formula, symmetry, case, functional, remark, result
elementary step CH3C(CH2)CH2* → CH3C(CH)CH2* + H* at the Al/Sc-terminated (111) surface of Al3Sc, -, -, harmonic transition-state theory on r²SCAN+rVV10//rev-vdW-DF2, the same calculation in rev-vdW-DF2 missed its lab check on barriers, "log10 k_fwd (s⁻¹) at 200 °C 5.1; log10 k_fwd (s⁻¹) at 300 °C 6.4; log10 k_fwd (s⁻¹) at 400 °C 7.3; log10 kb (s⁻¹ per site, unit coverages) at 300 °C 2.4"
ZnO, P63mc, "S substituting for O at an IDB*-type inversion domain boundary on (10-10), charge state 0", PBEsol on r²SCAN geometries, not checked against measurements, "ΔE_seg (site adjacent to the fault plane, nearest position, negative = segregation favored) 0.060 eV; segregation energy at the lowest-energy site near the fault (negative = bound) -0.006 eV"
3C-SiC (F-43m) with As on 1.56% of the C sites (7.6×10²⁰ cm⁻³), -, "periodic array of neutral dopants, at the undoped r2SCAN lattice, no spin-orbit coupling", TASK on r²SCAN geometries, not checked against measurements, "shift of the valence band maximum on doping, referenced to the host atomic cores 0.027 eV; unfolded spectral weight of the valence band maximum 94 %; As contribution to the valence band maximum 4.4 %; doping-induced conduction band edge shift (aligned at the host cores) -0.080 eV; remaining spectral weight at the bottom of the conduction band 99 %; As contribution to the conduction band minimum 1.4 %"
NiSi2, Fm-3m, "free-standing (111) slab, 0.62 nm thick,, slab of 6 atomic planes cleaved to leave Si 0.78 Å above the underlying Ni plane on each face, conduction along [1-21] at 300 K", PBEsol on rescaled r²SCAN geometries, not checked against measurements; a slightly lower magnetic state may exist, ballistic conductance per unit width at E − EF = -0.2 eV 3.77 G₀/nm; ballistic conductance per unit width at E − EF = -0.1 eV 3.92 G₀/nm; ballistic conductance per unit width at E − EF = +0.1 eV 5.61 G₀/nm; ballistic conductance per unit width at E − EF = +0.2 eV 5.46 G₀/nm
reactant complex of the gas-phase abstraction Ru(chd)(CO)3 + OH → Ru(cyclo[CH2CHCHCHCHCH])(CO)3 + H2O, -, "doublet; chd: 1,3-cyclohexadiene", ωB97X-V, -, Ru···O separation in the additional bonding contact between the reactants 2.00 Å; Mayer bond order for the additional inter-reactant Ru-O bond 0.85; sum of Hirshfeld atomic charges Σq over the fragment from reactant 1 0.30 e; Nα − Nβ on the first reactant fragment 0.90
amorphous InGaZnO4 quenched at 3 K/ps, -, "O atom (bonded to 1 In, 2 Ga and 1 Zn; 2.57 Å from the defect) at an O vacancy holding one H (charge +1; as H on metal; the missing O was bonded to 3 In and 1 Zn; nearest metals In at 2.1 Å, In at 2.1 Å, In at 2.5 Å, Zn at 2.7 Å and Ga at 3.1 Å)", LAK on r²SCAN geometries, such values missed their lab check; a learned potential made the glass, ¹⁷O quadrupole coupling C_Q (eQV_zz/h) 2.02 MHz
bare bixbyite-type In2O3(111), -, "ligand transfer O* + BBr3 → O-BBr2* + Br*, which hands Br to a top In atom (originally bonded to 5 O), 1.78 nm² slab cell", RPBE//r²SCAN+rVV10, not checked against measurements; a higher saddle may lie on the way; the barrier may be largely the molecule's release from another site; the ligand ends on another atom; the saddle covers only a later part of the step, forward activation barrier starting from the adsorbed reactant 0.65 eV; transition-state energy relative to the separated reactants -0.64 eV
amorphous In-Zn oxide (In:Zn = 1:5), -, "O atom (bonded to 1 In and 3 Zn; 2.78 Å from the defect) at an O vacancy (charge +2; the missing O was bonded to 4 Zn; nearest metals Zn at 2.0 Å, Zn at 2.4 Å, Zn at 2.4 Å, Zn at 2.5 Å and Zn at 3.2 Å)", HSE06 on r²SCAN geometries, such values missed their lab check; a learned potential made the glass; includes a lasting rearrangement of the glass, ¹⁷O quadrupole coupling C_Q (eQV_zz/h) -2.39 MHz